First-principles data

Ag₂SiTe₂Se (Cmc2₁, #36) | r2SCAN+rVV10 | atomic volume 28 A^3/atom
Y5NiS4 (C2/m), (101) surface, no spin | r²SCAN | work function φ 2.8 eV
K₂In₂Te₃ (C2/m, #12), (110) face | r2SCAN+rVV10 | surface energy σ 0.4 J m⁻²
CaCdSe2 (P-4m2) | HSE06 | calculated energy band gap 2.6 eV
NaCuTiS3 (Pnma) | HSE06 | calculated energy band gap 0.9 eV
LiCeF5 (I41/a) | r2SCAN+rVV10 | K0 72 GPa
TiRhAs (Pnma, #62) | r²SCAN | formation energy from the elements -1.0 eV/atom
PrRe₄Si₂ (Cmmm, #65) | PBEsol (remark: 4f moments left out) | total magnetic moment per atom 0.0 μ_B/atom
La2Pd15Au2 (R-3m) | r²SCAN | spectral width of the hyperbolic region 0.00 eV | chroma C* 1 | perceptual lightness L* 79 | a* (redness/greenness) 0.00 | b* component in CIE L*a*b* color space 1 | lowest of the three principal plasma energies 2.73 eV
Gd₃InO₆ (Ia3̄, #206) | HSE06 | calculated minimum vertical gap between the valence and conduction bands 3.74 eV
rhombohedral BiFeO₃ | r2SCAN+U+rVV10, at 0 K, by one route | Psp 99.1 μC/cm2; vs experimental value: spontaneous polarisation = 100 μC/cm² (distorted perovskite, approximate)
Zr₄AlGe (I422, #97), (211) face | r²SCAN | surface energy σ 1.9 J m⁻²
YOsSi (Pnma, #62) | r²SCAN | total magnetic moment per atom 0.0 μ_B/atom
BaCu₂Sn₂ (C2/m, #12), (401̄) face | r2SCAN+rVV10 | surface energy σ 0.7 J m⁻²
Sb2Te2S (R-3m) | r2SCAN+rVV10 | r2SCAN BTE lattice thermal conductivity along c at 300 K 0.55 W/(m K) | thermal-conductivity-weighted median phonon mean free path at 300 K from r2SCAN BTE calculations 16.0 nm | direction-averaged phonon thermal conductivity of the isotopically pure crystal at 300 K from the Boltzmann transport equation with r2SCAN 1.58 W/(m K) | four-phonon (4ph) share of scattering among the phonons responsible for heat transport at 300 K from the Peierls–Boltzmann equation in r2SCAN 13.6 %
Zr₂Te₃S₃ (Pm, #6) | r2SCAN+rVV10 | atomic volume 26 A^3/atom